Simulation summary

At the HSE level, a neutral V vacancy (site 2 of 2) in V4GeSiN2 in P-6m2 (32-atom cell, from the pure elements) (remark: doubtful: it includes the strain energy of another functional's geometry) shows a formation energy of 1.0 eV. At the PET-OMat-S+D3(BJ) (machine-learned potential) level, a neutral Ga vacancy defect (next to 1 In and 3 Se) in InGaSeTe in R3m, #160 (relative to the pure elements, supercell of 32 atoms) shows a formation energy of 1.8 eV. At the GGA-PBEsol level, a neutral Ru vacancy defect (site 1 of 2) in Sr2Ru3O8 in C2/m, #12 (relative to the pure elements, supercell of 26 atoms) (remark: doubtful) shows a formation energy of 2.2 eV. According to r²SCAN-L, a neutral Ni vacancy defect in PdNiCuIn2 in P3m1, #156 (relative to the pure elements, supercell of 30 atoms) (remark: doubtful: it includes the strain energy of another functional's geometry) has a formation energy of -0.1 eV. According to HSE, a neutral Ta vacancy defect in TaNbFe2B2 in Amm2, #38 (relative to the pure elements, supercell of 30 atoms) (remark: doubtful: it includes the strain energy of another functional's geometry) has a formation energy of 4.2 eV. At the PET-OMAD-S (machine-learned potential) level, a neutral Zn vacancy defect (site 2 of 3) in Ca2MgZn4Al3 in P-4m2, #115 (relative to the pure elements, supercell of 30 atoms) shows a formation energy of 1.0 eV. According to r²SCAN, a neutral Hf vacancy defect in HfTa5N6 in P-3m1, #164 (relative to the pure elements, supercell of 48 atoms) has a formation energy of 2.0 eV. According to PET-OMat-S+D3(BJ) (machine-learned potential), a neutral S vacancy defect in K3NaS2O8 in P-3m1, #164 (relative to the pure elements, supercell of 28 atoms) has a formation energy of 13.9 eV.